NbPt2 (I4/mmm) by HSEsol → computed band gap 0.0 eV
MgIn2GeN4 (I-42m) by HSE06 → elastic constant C13 129.3 GPa, elastic constant C33 191.8 GPa, elastic constant C44 111.6 GPa, Poisson's ratio (Hill average) 0.294, longitudinal speed of sound in a polycrystal 6.524 km/s, transverse speed of sound in a polycrystal 3.525 km/s
2H delafossite copper aluminum oxide, +1.6% biaxial strain in the (10-10) plane by rigid-ion Morse (force field) → lowest optical phonon at the zone centre (negative if imaginary) -44.24 cm⁻¹
SrMgZn (P4/nmm) by HSE06 → lowest optical phonon at the zone centre (negative if imaginary) 78.30 cm⁻¹
BeAg2SiTe4 (I-42m) by PBEsol → bulk modulus 53 GPa
Na2ZnCl4 (sodium tetrachlorozincate) (Cmmm) by PET-OMat-S (machine-learned potential) → formation energy -1.7 eV per atom
Hf4InSnN2 (P-6m2) by r2SCAN → formation energy -1.1 eV per atom
ZnCu3O4 (Pm-3m) by r²SCAN+D3(BJ) → density of states within about 0.4 eV of the Fermi level 0.537 states/eV per atom, highest zone-centre vibration of the computed cell 480.6 cm⁻¹
K3PSe3S (Cm) by r2SCAN → volume 31 Å³ per atom
YCuOS (P4/nmm), at 5 GPa by HSE06 → computed band gap 3.0 eV
CaCo2Ge2 (I4/mmm) by HSEsol → computed band gap 0.0 eV
Cu2MgSiO4 (C2/m) by vdW-DF → volume 11 Å³ per atom
Cd2Be4S3Se3 (P3m1) by vdW-DF3-opt2 → electron effective mass 0.26 electron masses
ZnCo3Al2 (P4/mmm) by PET-OMat-S (machine-learned potential) → elastic constant C44 134.5 GPa, Poisson's ratio (Hill average) 0.248, longitudinal speed of sound in a polycrystal 6.616 km/s, transverse speed of sound in a polycrystal 3.828 km/s, elastic Debye temperature 557.7 K
MgCd2STe2 (P3m1) by r2SCAN (remark: doubtful) → mean electronic relative permittivity 6.153, long-wavelength refractive index (mean over directions) 2.481
Ti6SnSb2 (P-62m) by SevenNet-l3i5 (machine-learned potential) (remark: doubtful: it relaxed to a cell whose proportions differ from the given one's by over 8%; without LO-TO splitting) → highest zone-center phonon 269 cm⁻¹
CaCuPtSi2 (I-4m2) by PBEsol → volume 16 Å³ per atom
TaAgZnIn (P4mm), on the lattice of ZrAgZnIn by PBEsol (remark: without LO-TO splitting) → highest zone-center phonon 179 cm⁻¹
YRh4P3 (P4/mmm), on the lattice of CaRh4P3 by LDA → density of states within about 0.2 eV of the Fermi level 0.440 states/eV per atom
ZnAl2Te4 (zinc aluminum telluride) (P-42m) by revTPSS (remark: doubtful: it includes the strain energy of another functional's geometry) → formation energy -0.4 eV per atom
W3S2Se4 (P3m1), on the lattice of Pt3S2Se4 by r²SCAN+rVV10 (remark: without LO-TO splitting) → highest zone-center phonon 311 cm⁻¹
TiWCu (P4/nmm) by EAM (force field) → lowest optical phonon at the zone centre (negative if imaginary) 99.79 cm⁻¹
Sr3NF3 (P2_1/m) by r2SCAN → electron effective mass 0.49 electron masses
Ba2Zn3 (C2/m) by HSE06 → density of states within about 0.4 eV of the Fermi level 0.599 states/eV per atom